Computed values

aqueous cleavage of the Si-Si bond of Si(OSiH3)(SiH3)(OH)-SiH3 (a cluster model of silicon with oxygen) by HF, 3 additional explicit water molecules, 1 M etchant, associative pathway, not the lowest path found | ωB97M-V/C-PCM//B3LYP-D4 (remark: this method missed its lab check) | Gibbs energy barrier at 25 °C (largest rise from the reactants or any minimum reached first): 84.4 kJ/mol
wurtzite Al0.75Sc0.25N with La on 16.7% of the cation sites, (0001) film at +3% biaxial strain, one quasi-random Al28Sc12La8N48 cell, lowest unconstrained path found for polarization reversal in 48 formula units | LDA (remark: not checked against measurements) | switching barrier: 25.5 meV per formula unit
reaction Ru(Me-amd)(CO)* → Ru(Me-amd)* + CO* on Ru/Si-terminated CsCl-type RuSi(110), Me-amd: N,N'-dimethylacetamidinate | r²SCAN+rVV10//rev-vdW-DF2 (remark: this method puts whole depositions too far uphill) | reaction energy (each species adsorbed separately): 0.72 eV
gas-phase reaction Ge(OiPr)2 → Ge(OiPr) + OiPr | a collision-limit estimate on ωB97M(2)//PBE0-D3(BJ) (remark: not checked against measurements) | log10 of an upper bound on the high-pressure rate constant in s⁻¹ (200 °C): -24.5 | log10 of an upper bound on the high-pressure rate constant in s⁻¹ (300 °C): -16.8 | log10 of an upper bound on the high-pressure rate constant in s⁻¹ (400 °C): -11.3
vacancy of oxygen at the 180-degree domain wall on (010) in polar orthorhombic (Pca21) Hf0.5Zr0.5O2, unreversed tetragonal mode, in-register polar layers, c-layered cations, q = +1, O site (CN = 3) at nonpolar parent position (0.25, 0.75, 0.25), ADW = 53 Å² per defect, DW motion via intra-tetrahedral O displacement | r²SCAN+rVV10 (remark: not checked against measurements; the wall slides freely from some places; uncorrected for its images' field, which can attract the wall) | highest overall climb for the wall to pass the defect (easier direction): 0.305 eV | highest overall climb for the wall to pass the defect (harder direction): 0.348 eV
HCHO* dissociation to HCO* and H* on Ir(111) with 1.9 preadsorbed methylcyclopentadienyl groups per nm², in-plane cell area 1.61 nm² | optB88-vdW//rev-vdW-DF2 (remark: the same calculation in rev-vdW-DF2 missed its lab check on clean surfaces' barriers; the saddle is mainly another motion than the bond's breaking; the clean surface's cell may differ in width; the clean surface's value is doubtful) | energy of the transition state less that on the clean surface, both relative to the gas: 0.02 eV
oxygen vacancy in W(110)/amorphous HfO2/W(110) capacitor stack, distance to the outermost electrode plane 1.2 Å, interface 1, neighbours: 1 Hf, 3 W, sheet density 8.8×10¹³ cm⁻² | HSE06 (remark: one site in one model) | number of Bader electrons that the electrode gains from the defect: 1.04
Si–N bond rupture upon HF attack on the silicon nitride model compound SiF3-N(SiH3)2 in aqueous media, 3 added explicit waters, c(etchant) = 1 mol/L, along the associative path | ωB97M-V/C-PCM//B3LYP-D4 (remark: this method missed its lab check; the change with temperature is unreliable; ωB97M-V's Si-N barriers are far below those from measured etch rates) | log10 of the Eyring rate per bond in s⁻¹ (80 °C, 1 mol/L of etchant): 4.7
neutral Y atom interacting with a neutral Ag atom in vacuum, lowest state found, head-on (180° c.m. scattering), c.m. energies | scalar-relativistic MP2 (remark: not checked against measurements) | distance of closest approach (at 1 eV): 2.027 Å | distance of closest approach (at 3 eV): 1.902 Å | distance of closest approach (at 10 eV): 1.676 Å | distance of closest approach (at 100 eV): 1.152 Å | distance of closest approach (at 300 eV): 0.918 Å | distance of closest approach (at 1000 eV): 0.682 Å
amorphous In-Ga-O (In:Ga = 1:5) containing one interstitial N2 molecule, cavity-adjacent position occupied in the 0 charge state by molecular N2, both N atoms uncoordinated by metal, εF at the CBM, chemical potential taken from N2 gas | HISS (remark: a learned potential made the glass; not checked against measurements; without dispersion; one site in one model) | formation energy (charge 0): 0.73 eV
C2H4 on Ru(0001) | rev-vdW-DF2 (remark: this method missed its lab check on binding energies) | harmonic free energy of adsorption at 10 Pa (200 °C): -0.26 eV | harmonic free energy of adsorption at 10 Pa (300 °C): 0.00 eV | harmonic free energy of adsorption at 10 Pa (400 °C): 0.25 eV
an O vacancy with 2 Al in place of 2 Hf beside it near the interface of monoclinic HfO2(001) on amorphous SiO2, 0.7 Å into the monoclinic HfO2 from interface 1 | r²SCAN (remark: one site in one model; the same calculation in HSE06 missed its lab check) | transition level above valence band of monoclinic HfO2 (+2/0): 0.48 eV | transition level above valence band of monoclinic HfO2 (0/-2): 4.55 eV
c-boron nitride, O_N, charge state +1, free-carrier scattering neglected | PBEsol (partly with r²SCAN force constants) + T-matrix and Boltzmann transport (remark: the same calculation in r2SCAN missed its lab check on dopants that give free carriers; the defect's scattering is probably a little low) | lattice thermal conductivity at 300 K (1e17 defects/cm³): 868 W/(m K) | lattice thermal conductivity at 300 K (1e18 defects/cm³): 866 W/(m K) | lattice thermal conductivity at 300 K (1e19 defects/cm³): 845 W/(m K) | lattice thermal conductivity at 300 K (1e20 defects/cm³): 708 W/(m K) | lattice thermal conductivity at 300 K (1e21 defects/cm³): 420 W/(m K)
β-Si3N4(0001) with 6.0 Cl and 6.0 NH per nm², reaction Cl* + BuSH → SBu* + HCl (BuSH = butanethiol), 1.50 nm² cell, gas at 10 Pa | transition-state theory on ωB97M-V//r²SCAN+rVV10 (remark: r2SCAN+rVV10 missed its lab check on sticking probabilities) | Arrhenius activation energy of the reaction from the adsorbed state (250 °C): 2.06 eV | log10 of the rate constant of the reaction from the adsorbed state in s⁻¹ (250 °C): -9.0 | log10 of the reverse rate constant in s⁻¹ (250 °C): -5.3 | log10 of the reaction probability per collision (250 °C): -22.4
rutile tin(IV) oxide, Ga_Sn, q = 0, S = 1/2, approximately C_2v symmetry | PBEsol on HSE06 geometries | net spin on all the Ga atoms: -0.01 electrons | net spin on all the O atoms: 1.03 electrons | net spin on all the Sn atoms: -0.03 electrons
CaTiO3 with the perovskite structure, (110) film clamped to the lattice of SrRuO3, space group Pna21, pseudocubic axes a ≤ b, single domain at 0 K and fixed strain | PBEsol (remark: the same calculation in r2SCAN+rVV10 missed its lab check; the cell is polar, so this may be a frozen ferroelectric's response; r2SCAN+rVV10 overestimates undoped CaTiO3's permittivity) | lowest principal static permittivity: 55.9 | middle principal static permittivity: 186 | highest principal static permittivity: 204
gas-phase reaction [Sc(iPr)3]2 → 2 Sc(iPr)3 | r²SCAN-D4//PBE0-D3(BJ) (remark: not checked against measurements) | dissociation enthalpy at 298 K: 173.9 kJ/mol
a-Al2O3 with a surface OH coverage of 7.2 per nm², reaction [C2H2N3]* + Mo(CO)6 → [C2H2N3]Mo(CO)5* + CO at a full inhibitor layer of 1,2,4-triazole (bound by triazole + OH* → C2H2N3* + H2O; 2.7 per nm²), A = 1.11 nm² per cell | r²SCAN+rVV10 (remark: an unconfirmed saddle; one patch of a glass that a learned potential made; the slab has a lower form) | reacting Mo-N distance at the transition state: 2.82 Å | reacting Mo-C distance at the transition state: 2.77 Å
C-substituted Hf0.5Zr0.5O2 (monoclinic, P21/c) with a C cation fraction of 3.12%, fully relaxed Zr16Hf15CO64 supercell, one special quasi-random structure | r²SCAN+rVV10 (remark: not checked against measurements) | mean optical permittivity: 4.65
isolated slab with 2 metal-atom layers built from bulk P21/c HfO2 in the (-111) orientation, 4 H2O adsorbed on each surface per 44 Å² cell | LDA on r²SCAN+rVV10 geometries (remark: not checked against measurements) | energy relative to the bulk monoclinic (P21/c) phase and free H2O at 0 K: -566.2 meV per cation
CHCHCHCHCHC adspecies on the Si termination of tetragonal MoSi2(112) | rev-vdW-DF2 (remark: this method missed its lab check) | formation energy (against CH4(g) and H2(g)): 6.42 eV
amorphous InGaZnO4 of low density (5.53 g/cm³), O atom (bonded to 2 In and 1 Ga; 2.90 Å from the defect) at interstitial H (charge -1; as H on metal; nearest metals Ga at 1.5 Å, Ga at 2.5 Å, Zn at 2.8 Å, Ga at 3.3 Å and Ga at 3.4 Å) | LAK on r²SCAN geometries (remark: such values missed their lab check; a learned potential made the glass; usually not the lowest form at this charge; includes a lasting rearrangement of the glass) | quadrupole coupling C_Q of ¹⁷O: 3.96 MHz
W (110), bare, reaction Ru(EtCp)2 → Ru(EtCp)* + EtCp* (Ru(EtCp)2 = bis(ethylcyclopentadienyl)ruthenium) at a full inhibitor layer of pyridine (bound by pyridine → C5H4N* + ½ H2; 4.7 per nm²), supercell area 1.48 nm², p_gas = 10 Pa | transition-state theory on rev-vdW-DF2//r²SCAN+rVV10 (remark: not checked against measurements; from a constrained structure, not a true saddle; the final products' energy is unknown; the inhibitors move aside, over an unknown barrier; with estimated vibrations) | log10 of the net rate per site in s⁻¹, ignoring competing reactions (150 °C): -90.1 | log10 of the net rate per site in s⁻¹, ignoring competing reactions (250 °C): -73.2 | log10 of the net rate per site in s⁻¹, ignoring competing reactions (350 °C): -61.7
Rh(111) under a methylated silica monolayer that faces it with 4 methyl groups per Si8O12 cell, low-k dielectric model | RPBE+D4 (remark: not checked against measurements; an idealized interface) | work of adhesion: 0.311 J/m²
solid Pt(C8H8F6NO2)2 (C8H8F6NO2 has SMILES COCCN=C(C=C([O-])C(F)(F)F)C(F)(F)F), ordered model of a disordered molecular solid, space group P-1, 2 formula units in the primitive cell, assumed isostructural with the palladium analog | r²SCAN-D4//rev-vdW-DF2 (remark: the same calculation in rev-vdW-DF2 missed its lab check on differences between like compounds) | static sublimation energy (no vibrations): 136.9 kJ/mol | sublimation enthalpy at 298 K (estimated as the static energy minus 2RT): 132.0 kJ/mol | D4 dispersion part of the static sublimation energy: 87.9 kJ/mol
H_O (one H on an O site) in amorphous In-Ga-Zn oxide with In:Ga:Zn = 1:4:1, site-averaged (5 sites) with 1 In + 2 Ga in the surrounding shell | HSE06 (remark: a learned potential made the glass; not checked against measurements) | lowest single-hop barrier (charge +1, from H on metal to a hydroxyl): 1.36 eV
titanium disilicide in Fddd, nitrogen trapped by the titanium vacancy, N coordinated by 2 Si | r²SCAN (remark: not checked against measurements) | binding energy of interstitial N to the vacancy (positive if they attract, without zero-point energy): 0.68 eV | binding energy of interstitial N to the vacancy (positive if they attract, with zero-point energy): 0.70 eV
the gas-phase reaction Mo(NMe2)6 → Mo(NMe2)5 + NMe2 | PBE0-D3(BJ) (remark: not checked against measurements) | bond dissociation enthalpy at 298 K: 156.1 kJ/mol | reaction entropy at 298 K and 1 bar: 241 J/(mol K)
a-In–Ga–Zn–O with cation ratio In:Ga:Zn = 2:1:1, O atom (bonded to 1 In and 2 Zn; 3.44 Å from the defect) at an O vacancy holding one H (charge -1; as H on metal; the missing O was bonded to 1 Ga and 2 Zn; nearest metals Zn at 1.6 Å, Ga at 1.6 Å, Zn at 2.2 Å, Zn at 2.6 Å and In at 3.3 Å) | r²SCAN (remark: such values missed their lab check; a learned potential made the glass; the structure isn't a minimum in HSE06; it may ionize in a larger cell; metals trap two of the electrons, and in HSE06 such forms are almost never as stable as charge +1) | quadrupole coupling C_Q of ¹⁷O: 4.65 MHz | field-gradient asymmetry η: 0.52
gallium monophosphide in F-43m, glide on (111) with slip vector 1/6[11-2], glide set, ε⊥ = +3% (tension positive), work against the corresponding fixed normal stress included | PBEsol on r²SCAN geometries (remark: not checked against measurements) | unstable stacking fault energy (relaxed only along the normal): 1291 mJ/m² | fault energy after the whole slip (relaxed only along the normal): 25.5 mJ/m²
the gas-phase addition WOF4 + BH3 → WH(BH2O)F4 | ωB97M-V//ωB97X-D3(BJ) | Eckart tunneling factor at the highest transition state (100 °C): 1 | Eckart tunneling factor at the highest transition state (200 °C): 1 | Eckart tunneling factor at the highest transition state (300 °C): 1 | Eckart tunneling factor at the highest transition state (400 °C): 1
gaseous As(SiH3)2⁺, singlet, rearranged, cation of: bis(silyl)arsenic | ωB97X-D3(BJ) | shortest As-Si distance: 2.227 Å